Calculated properties

Within GGA-PBEsol, neutral Va_{O} in rutile VO₂ (in the vanadium-rich limit, using a cell of 24 atoms) is found to have a defect formation energy of 0.21 eV. Within GGA-PBEsol, O_{F} in cubic MgF₂ (magnesium fluoride) in Pa3̄, no. 205 (sublattice concentration 1/16) is found to have a unit cell dimension a of 4.950 Å, a mean distance between the dopant and its 3 nearest neighbours of 2.041 Å and a volume change per atom of 0.587 %. Within HSE03, S substituting for Cl (next to 2 Ti) in a sheet of ZnTiO2Cl2 (1 in 8) (remark: doubtful) is found to have a calculated largest eigenvalue gap in the neighborhood of the Fermi level of 1.925 eV. Ba_{Y} in tetragonal YOCl (sublattice concentration 1/8) was studied in GGA-PBEsol (remark: doubtful), where its total magnetic moment per cell equals 0.000 μB and its maximum spin magnetic moment on a single atom equals 0.000 μB. A (010) slab of monoclinic GaAlS₃ (gallium aluminum sulfide) in Cc, no. 9 (12.8-Å-thick slab) was studied in HSE06@PBE, where its calculated band gap equals 3.21 eV. rhombohedral Al₄P₃As(112̄0) in R3m, no. 160 (5.9-Å-thick slab) was studied in HSE06+D3(BJ), where its valence band maximum below the vacuum level equals 5.97 eV. Within GGA-PBEsol, neutral Va_{Li} (next to 4 Li and 4 Rh) in cubic intermetallic Li₂RhGa in F4̄3m, no. 216 (32-atom host supercell, chemical potentials taken from the elemental phases) is found to have a defect formation energy of 1.18 eV. Within DFT-LDA, neutral Va_{Sn} in rhombohedral SnGeSeTe in R3m, no. 160 (simulation box of 28 atoms) is found to have a calculated largest eigenvalue gap in the neighborhood of the Fermi level of 0.374 eV and a calculated HOMO-LUMO energy gap ΔEHL of 0.000 eV.